compound, symmetry, system, theory, result, expt.
WC-type MoP, -, -, r2SCAN, energy of formation -0.71 eV per atom, -
Bi2PtIn2, "C2/c, #15", under biaxial strain of +2.4% in the (001) plane, PBE, "energy relative to the unstrained cell 7.247 meV/atom; mean in-plane stress, positive in tension 1.508 GPa", -
NbWS3Se, P3m1, -, GFN1-xTB (tight binding), volume 17.0 Å³ per atom, -
TaCr3CN3, "P3m1, #156", -, PBEsol, lowest optical phonon at the zone centre (negative if imaginary) 148.4 cm⁻¹, -
Al2GaScN4, "Pm, #6", +2.25% [010] uniaxial strain, HSE06, computed smallest direct gap 4.362 eV, -
SnNiHf, "F-43m, #216", cell parameters taken from HfPdSn, PBE, hole mass (harmonic mean over directions) 0.526 m_e; largest spin moment on one atom 0.000 μB, -
AlGaMgO4, "Imma, #74", -, PBE, lattice constant a 5.832 Å; lattice constant b 5.913 Å; lattice constant c 8.333 Å; density 4.277 g/cm³; mean distance to the nearest neighbour 1.957 Å; shortest distance from Al to its first shell of neighbours 1.937 Å, -
ZrO2, "P4_2/nmc, #137", under biaxial strain of +1.5% in the (110) plane, PBE, static permittivity 185.6, "unstrained ZrO2 (tetragonal, P42/nmc): static permittivity 26 (ceramic, 298 K, at 100 kHz)"
MoP2, "P6_3/mmc, #194", -, r2SCAN, energy of formation 0.35 eV per atom, -
GaBP2, "P3m1, #156", -, PBEsol, shear modulus (Hill average) 81.89 GPa; Young's modulus (Hill average) 197.4 GPa; elastic constant C11 218.3 GPa; elastic constant C12 52.03 GPa; elastic constant C13 40.66 GPa, -
SnZrSr2O6, "I4/m, #87", under biaxial strain of -1% in the (110) plane, HSE06, computed smallest direct gap 6.095 eV, -
SnS2, P42/mnm, -, PBE+D3(BJ), volume 23.3 Å³ per atom, -